Simulation summary

crystal & symmetry & system & method & remark & bulk modulus [GPa] \\
\hline
ZnSiSbP & I2$_1$2$_1$2$_1$ & on the lattice of ZnSiSbAs & MACE-MPA-0 (machine-learned potential) & - & 46 \\
Sc2Pt9Ga & P4/mmm & - & r²SCAN & - & 226 \\
Sr2CaGa2As4 & C2/m & - & PET-MAD-S 1.6 (machine-learned potential) & - & 45 \\
In6Al2O & Fm-3m & on the lattice of Sc6Al2O & PET-OMat-S (machine-learned potential) & - & 99 \\
Cr$_7$Pb & I4/mmm & on the lattice of Cr7Ga & GGA-PBEsol & doubtful & 280 \\
Cs3H2F & Immm & - & GGA-PBEsol & - & 14 \\
MgCo$_2$AsP & I4mm & - & MACE-MPA-0 (machine-learned potential) & - & 121 \\
Fe$_2$CoNi$_5$ & Pmmm & - & PET-OMat-S (machine-learned potential) & - & 175 \\
RhNiCu2Al4 & Imm2 & - & SevenNet-l3i5 (machine-learned potential) & doubtful: it relaxed to a cell whose proportions differ from the given one's by over 8% & 137 \\
Mo3Pd5 & Pmm2 & - & EAM (force field) & - & 136 \\
SnTiBr6 & C2/m & - & r2SCAN+D3(BJ) & - & 20 \\
TiReS$_3$Se & R3m & - & rVV10 & - & 52 \\
LiCaBN2 & I-4m2 & - & PET-OMAD-S (machine-learned potential) & - & 61 \\
BeHg2ZnTe4 & P-4m2 & - & r²SCAN & - & 47 \\
LiZn$_2$AlSe$_4$ & I$\bar{4}$ & - & HSE & - & 52 \\
SbAs7O12 & P1 & - & SevenNet-0+D3(BJ) (machine-learned potential) & - & 17 \\